{"formula": "A-lanthana", "case": "Hf_La-Hf_La pair, charge +1, spin 1/2, about C1 symmetry, nucleus: La with 7 O at 2.38 to 2.73 Å, 3.99 Å from the atom with the most spin", "xc": "r2SCAN on HSE06 geometries", "remark": "this charge is never the stable one", "Voronoi spin population of the atom [electrons]": 0.007}
{"formula": "SiO2/Si(110)", "case": "Si atom (bonded to 3 O at 1.58 to 1.62 Å and 1 Cl at 2.01 Å; bonded to the added Cl; 4.2 Å into the amorphous SiO2 from the interface) at a Si dangling bond (backed by three O) with added Cl (charge 0; 4.6 Å into the amorphous SiO2 from the interface) in a stack", "xc": "PBEsol ΔSCF on HSE06 geometries", "remark": "atoms' shifts narrowly missed their lab check; one small model of the interface; the frozen core made Si's shifts 12% too large in test molecules; includes this model's interface dipole", "BE(Si 2p) − mean BE(Si 2p inside defect-free Si) [eV]": 3.39, "initial-state term of the Si 2p XPS chemical shift, measured from the mean peak position within the Si layer of the defect-free model [eV]": 1.28, "final-state shift ΔEFS(Si 2p) from the mean line inside defect-free Si [eV]": 2.11}
{"formula": "β-Si3N4(0001) with 6.0 NH2 and 6.0 NH per nm²", "case": "loss peak (mostly the N-H stretch of hydrogen-bonded NH bonded to two Si; the higher in wavenumber of 2 such) in the infrared difference spectrum (after less before, reacting groups only, field normal to the surface, 20 cm-1 line width) of the step N-H* + N-Hf(NH2)3* → (N)2Hf(NH2)2* + NH3 (earlier: HfCl4 binds at N-H and loses Cl as HCl, then NH3 replaces the grafted group's Cl with NH2, releasing HCl (three times)), 1.5 nm² cell", "xc": "r2SCAN+rVV10", "remark": "not checked against measurements; the product may have lower forms", "IIR lost per cell (one line of equal height) [km/mol]": 17}
{"formula": "self-trapped holes (a peroxide at charge +2) in amorphous InGaZnO4 (cooled at 3 K/ps)", "case": "on atoms within a few Å of an O site at the top of the valence band, originally bonded to Ga at 1.86 Å, Zn at 2.01 Å, Ga at 2.08 Å, Zn at 2.16 Å", "xc": "DD-PBE0", "remark": "a learned potential made the glass; not checked against measurements, and a related check on crystals missed; a single hole may be bound too weakly; one site in one model; includes a lasting rearrangement of the glass", "effective correlation energy U [eV]": -0.72}
{"formula": "wurtzite gallium(III) nitride", "case": "Ru_Ga defect, charge -1, spin 2, about Cs symmetry, nucleus: Ga with 4 N at 1.90 to 1.97 Å, 3.16 Å from the atom with the most spin, mean of 2 alike", "xc": "HSE", "remark": "the ground state is unsure", "CQ(⁶⁹Ga) [MHz]": -12.8, "quadrupole asymmetry parameter": 0.22, "Voronoi spin population of the atom [electrons]": 0.010, "atomic s spin population ρs (PAW sphere) [electrons]": 0.002, "p contribution to the site's PAW-sphere spin magnetisation [electrons]": 0.003, "d-projected spin magnetization within the atom's PAW sphere [electrons]": 0.004}
{"formula": "alpha-aluminum oxide", "sg": "R-3c", "case": "N_O-Si_Al pair, charge +1, spin 1/2, about C1 symmetry, nucleus: N with 1 Si at 1.80 Å and 3 Al at 1.93 to 2.16 Å, part of the defect and with the most spin", "xc": "PBEsol on HSE06 geometries", "¹⁴N isotropic hyperfine coupling constant [MHz]": 17.8, "axial part b of the ¹⁴N hyperfine interaction (A∥ = a_iso + 2b) [MHz]": 34.7, "e²Qq/h (¹⁴N) [MHz]": 5.05, "Voronoi spin population of the atom [electrons]": 0.733}
{"formula": "dissociation of adsorbed O3 into adsorbed O2 and O on O-precovered Ru(10-15) (8.9 O atoms per nm²)", "case": "periodic surface cell of 1.35 square nanometres", "xc": "harmonic transition-state theory on optB88-vdW//rev-vdW-DF2", "remark": "the same calculation in rev-vdW-DF2 missed its lab check on clean surfaces' barriers; an adsorbed state may be short-lived; it may split as it lands; the layer rearranges into a higher form than its reference, and a lower one may exist; the search may have missed a lower arrangement of the layer; the barrier may be far too high, as the top wasn't joined to the reactant; no saddle, as the path falls straight to the products", "log10(kf/s⁻¹) at 200 °C": 10.5, "log10(kf/s⁻¹) at 300 °C": 10.9, "log10(kf/s⁻¹) at 400 °C": 11.3}
{"formula": "antipolar orthorhombic (Pbca) ZrO2 with N on 3.12% of the anion sites and F on 3.12% of the anion sites", "case": "variable-cell relaxation to zero stress, Zr32O60N2F2 supercell", "xc": "r2SCAN+rVV10", "Bader charge of Zr (average) [e]": 2.68, "Bader charge of O (average) [e]": -1.35, "Bader charge of N (average) [e]": -1.66, "Bader charge of F (average) [e]": -0.82}
{"formula": "zinc blende ZnO co-doped with 8.33% Li and 8.33% Y on the cation sites", "case": "fully relaxed Zn40Li4Y4O48 supercell, one special quasi-random structure", "xc": "DFT-LDA", "remark": "not checked against measurements", "ΔE relative to wurtzite [meV per formula unit]": 12.7}
{"formula": "isolated Sb adatom on W(100)", "xc": "GGA-PBEsol", "remark": "the same calculation in r2SCAN+rVV10 missed its lab check on barriers", "hopping barrier along the easiest diffusion direction [eV]": 1.236, "ΔE_hop, second easiest direction [eV]": 1.465}
{"formula": "Sn(NMe2)4 adsorbed on bare Cu(100)", "case": "adsorbed without dissociation, 0.99/nm²", "xc": "rev-vdW-DF2", "remark": "partly dissociated, with a bond stretched by over 18%; at best metastable, as a reacted form is lower in r2SCAN+rVV10", "shortest adsorbate–surface N–Cu distance [Å]": 2.00}
{"formula": "thermal ALD of NiSi on Ni/Si-terminated NiSi(111) from Ni(dmap)2, then Si3H8", "case": "doses: 10 Pa for 2 s then 100 Pa for 10 s, with 5 s purges, dmap: 1-dimethylamino-2-propoxide", "xc": "a mean-field microkinetic model on rev-vdW-DF2 (worse than guessing on published processes)", "remark": "this model missed its lab check; the precursor already loosens a ligand as it lands; the model has no sink for the precursor's carbon, so any that stays limits growth; saturation is unsure, as dense layers rebuild the surface; no growth of NiSi, with solid C favoured; that may be false, as this functional puts deposition too far uphill; not yet steady", "net Ni growth per cycle at 200 °C [atoms/nm²]": 0.00, "net Si growth per cycle at 200 °C [atoms/nm²]": 0.0063}
{"formula": "monoclinic hafnia", "case": "Sr_Hf-V_O pair, O sublattice position coordinated by 3 Hf atoms, mean separation 2.08 Å, total spin magnetization 0 μB (charge state +2), 1 μB (charge state +1), metastable state of the +1 defect", "xc": "HSE", "remark": "one charge is never the lowest (negative U); the carrier changes its orbital on the way; the host also self-traps holes; such barriers missed their lab check, and real ones can be far lower", "classical barrier to hole trapping by the defect in charge state +1, from configuration-coordinate curves [eV]": 1.65, "Marcus hole-capture barrier, q = +1 [eV]": 1.28}
{"formula": "amorphous oxide with a metal composition of In:Ga:Zn = 1:3:6", "case": "O atom (bonded to 1 Ga and 2 Zn; to 1 Ga and 3 Zn without the defect; 1.94 Å from the defect) at interstitial H (charge +1; as a hydroxyl; nearest metals Ga at 2.4 Å, Zn at 2.6 Å, Zn at 2.6 Å, Ga at 2.8 Å and Zn at 3.1 Å)", "xc": "HSE06 on r2SCAN geometries", "remark": "such values missed their lab check; a learned potential made the glass", "¹⁷O quadrupole coupling C_Q (eQV_zz/h) [MHz]": 4.87}
{"formula": "gaseous VF5", "case": "name: vanadium pentafluoride", "xc": "binary-encounter-Bethe (BEB) theory on G0W0 levels//ωB97X-D3(BJ)", "remark": "not checked against measurements", "peak electron-impact TICS [Å²]": 9.06, "electron energy at which the ionization cross section peaks [eV]": 120}
{"formula": "SiH3SiH2 adsorbed on Co/Si-terminated CoSi(100) precovered with 3.2 Me-amd per nm²", "case": "1.56 nm² cell, Me-amd: N,N'-dimethylacetamidinate", "xc": "rev-vdW-DF2", "remark": "this method missed its lab check on clean surfaces; the layer has a lower arrangement that the search missed", "formation energy ΔEf with respect to gaseous SiH4 and H2 [eV]": -0.53}
{"formula": "Zn at the coincidence boundary between Mo (110) and Ti (0001)", "case": "solute on the most compressed Mo position, 1 solute per 1.05 nm² of interface area, 15:14 surface unit-cell matching, 0.4° relative rotation, Ti strains 1.4% and -0.6%", "xc": "r²SCAN", "remark": "not checked against measurements; an idealized interface, with no sites tried inside the Ti; the partner has distorted; may depend strongly on the coverage", "solute segregation energy, referenced to a substitutional site in bulk Mo (negative values favour segregation) [eV]": 0.26}
{"formula": "Hf(CH3)2(a) → Hf(CH3)(a) + CH3(a), HfN(100), Hf/N termination", "xc": "harmonic transition-state theory on RPBE//rev-vdW-DF2", "log10(kf/s⁻¹) at 200 °C": -1.2, "log10(kf/s⁻¹) at 300 °C": 1.3, "log10(kf/s⁻¹) at 400 °C": 3.0, "log10 of the reverse rate coefficient in s⁻¹ per surface site at 300 °C, for unit coverages of the reacting species": 6.2}
{"formula": "amorphous indium zinc oxide with an atomic In:Zn ratio of 1:2", "case": "In atom (neighbours O at 2.02, 2.06, 2.11, 2.25 and 2.27 Å; nearest metal Zn at 3.14 Å; 2.31 Å from the defect) at an O vacancy (charge +2; the missing O was bonded to 2 In and 2 Zn; nearest metals Zn at 1.7 Å, In at 2.2 Å, In at 2.3 Å, Zn at 2.9 Å and Zn at 3.2 Å)", "xc": "r2SCAN ΔSCF", "remark": "not checked against measurements; a learned potential made the glass; without the cell's charged background, about 0.2 eV higher per unit of positive charge", "In 3d XPS binding energy shift vs. the mean over In atoms in the defect-free film [eV]": -0.06}
{"formula": "Si on Ga's site with added H near the interface of pseudomorphic Al0.25Ga0.75N on GaN(0001)", "case": "4.2 Å into the Al0.25Ga0.75N from interface 1, the Ga face, (0001), of GaN against Al0.25Ga0.75N", "xc": "HSE", "remark": "one site in one model; shallow levels aren't counted; the passivant doesn't stay bonded at the defect; its depth differs with its charge", "stable defect charge at EF − EV = 0, with EV that of GaN [e]": 2, "q (EF at GaN CBM) [e]": 0.00}
{"formula": "interstitial Sb in amorphous Ta40W35Si25", "case": "starting positions at the largest voids, after relaxation, mean over sites", "xc": "PBEsol on r2SCAN geometries", "remark": "the same calculation in r2SCAN missed its lab check; a learned potential made the glass; an estimate, as the glass settled further at some sites; single hops understate the barrier to diffusion", "saddle-point energy of the lowest-barrier hop relative to bulk Sb [eV]": 3.42}
{"formula": "the first transition state in the aqueous cleavage of the Si-O bond of SiF3-OSi(OH)3 (a cluster model of SiO2) by H3PO4", "case": "4 further explicit waters, etchant at 1 mol/L, associative path; at this point: Si-O forms", "xc": "B3LYP-D4/C-PCM", "d(Si–O) for the bond to the leaving group [Å]": 1.601, "magnitude of the unstable-mode frequency [cm-1]": 152, "forming Si–O bond distance [Å]": 2.247, "forming bond–leaving group bond angle [deg]": 85}
{"formula": "HfZrO4", "sg": "P-1", "case": "Ba on Zr's site, an ordered alloy, in the growth that favours it most, with chemical potentials relative to the elements of -5.74 eV for Ba and -9.04 eV for Zr", "xc": "r2SCAN with HSE06 band edges", "remark": "not converged with the cell's size; not checked against measurements", "formation energy at the VBM for charge state +4 [eV]": 2.68, "formation energy at the VBM for charge state +3 [eV]": 3.54, "formation energy at the VBM for charge state +1 [eV]": 5.07, "formation energy at the VBM for charge state 0 [eV]": 5.70, "formation energy at the VBM for charge state -2 [eV]": 8.73, "formation energy (EF = Eg/2) [eV]": 3.35}
{"formula": "(111) facet of BaF2", "case": "reaction Ba(NMe2)* + F* → Ba vacancy + BaF(NMe2)(g) at a top Ba atom (originally bonded to 7 F), in-plane supercell area: 1.48 nm2", "xc": "rev-vdW-DF2//r2SCAN+rVV10", "remark": "not checked against measurements", "etch product desorption energy [eV]": 4.95}
{"formula": "amorphous indium gallium oxide with an atomic In:Ga ratio of 1:1", "case": "Ga atom (bonded to 4 O at 1.80 to 1.88 Å), quenched structure 5, no defects", "xc": "r2SCAN with semicore states", "remark": "such values missed their lab check; a learned potential made the glass", "⁷¹Ga quadrupole coupling C_Q (eQV_zz/h) [MHz]": 14.0}
{"formula": "Y/Ta co-substituted Pca2₁ HfO2 (Y on 6.25% of cation sites, Ta on 6.25% of cation sites)", "case": "polar-phase (001) in-plane lattice, ε∥ = 0%, this phase in its lowest-energy epitaxial orientation, single quasirandom Hf28Y2Ta2O64 supercell", "xc": "r²SCAN", "remark": "not checked against measurements", "calculated E_gap (counting any defect levels) [eV]": 4.24}
{"formula": "4-atom Al nanocluster on the (101) face of α-cristobalite SiO2 carrying 2.4 Me3SiO groups/nm² and 2.4 OH groups/nm²", "case": "best structure from the search, no reaction with the substrate", "xc": "r2SCAN+rVV10", "remark": "this method missed its lab check; may include a change of the surface itself; an atom lies within the surface; rests on an intact structure that is metastable against reacting with the surface", "per-atom energy with the bulk metal as zero [eV]": 1.87, "Eb/n relative to isolated gas-phase atoms (positive = bound) [eV]": 1.87, "reaction energy for dissociation into adsorbed fragments of 2 and 2 atoms [eV]": 2.90}
{"formula": "Si(100)-(2×1), with one F on each dimer atom", "case": "F atom (bonded to Si of the surface) of reacted hexafluorobutadiene (split into C4F5 (on Si) and F (on Si)), coverage 0.85 per nm²", "xc": "PBEsol ΔSCF on r2SCAN+rVV10 geometries", "remark": "its lab check passed, but had no case like this; other products may be lower", "F 1s binding energy (referenced to the vacuum level of the adsorbate-free surface, calibrated to one measured line) [eV]": 692.18}
{"formula": "uncovered (110) face of molybdenum", "case": "band of the antisymmetric deformation of CH3 bonded to N (2 modes per cell) at the reacting site after the step NMe2* → NMe* + CH3* (earlier: NMe2 is adsorbed alone), slab model with a cell area of 1.1 nm²", "xc": "r2SCAN+rVV10", "remark": "such values missed their lab check in r2SCAN+rVV10; the product may have lower forms", "harmonic band position averaged over modes with intensities as weights [cm-1]": 1461, "harmonic frequency ω of the deuterated analog (D for H) [cm-1]": 1052}
{"formula": "amorphous oxide with a metal composition of In:Ga:Zn = 5:1:6", "case": "Ga atom (neighbours O at 1.81, 1.89 and 1.89 Å; H at 1.62 Å; nearest metal In at 3.04 Å; 1.62 Å from the defect) at an O vacancy holding one H (charge 0; as H on metal; the missing O was bonded to 1 In, 1 Ga and 1 Zn; nearest metals Ga at 2.0 Å, In at 2.1 Å, Zn at 2.5 Å, Zn at 3.3 Å and Zn at 3.7 Å)", "xc": "r²SCAN", "remark": "not checked against measurements; a learned potential made the glass; it may ionize in a larger cell; this method's Ga and In couplings were 30 to 70% too small in two measured radicals; the isotropic part lacks core polarization; this form is never the stable one in HSE06", "⁶⁹Ga Fermi-contact hyperfine constant [MHz]": 171, "⁶⁹Ga principal hyperfine coupling (smallest in magnitude) [MHz]": 158, "gallium-69 principal hyperfine parameter A of intermediate magnitude [MHz]": 160, "largest-magnitude principal value of the ⁶⁹Ga hyperfine tensor [MHz]": 196}
{"formula": "freestanding Hf0.5Zr0.5O2 membrane with (100) faces and 6 cation layers, derived from the polar oIII polymorph (Pca2_1)", "case": "polar axis c, Hf and Zr in alternating planes, 1×2 cell, bare, doped with 2 Sm for Hf and 1 O vacancy per 51 Å² cell, dopants in the second cation layer at the face with the lower vacuum level before doping", "xc": "r2SCAN+rVV10", "remark": "this method missed its lab check; the doped film is only metastable with the dopants in the middle; includes a rearrangement of a face with the dopants in the middle", "ΔE_seg from the slab center, negative if favorable [eV per Sm]": -0.101}
{"formula": "zinc-blende gallium(III) phosphide", "sg": "F-43m", "case": "Pt_Ga defect", "xc": "r²SCAN", "nearest-neighbour Pt–P distance, charge state +1 [Å]": 2.30, "off-center displacement of Pt (charge state +1) [Å]": 0.16, "nearest-neighbour Pt–P distance, charge state 0 [Å]": 2.32, "off-center displacement of Pt (charge state 0) [Å]": 0.13, "nearest-neighbour Pt–P distance, charge state -2 [Å]": 2.31, "off-center displacement of Pt (charge state -2) [Å]": 0.07}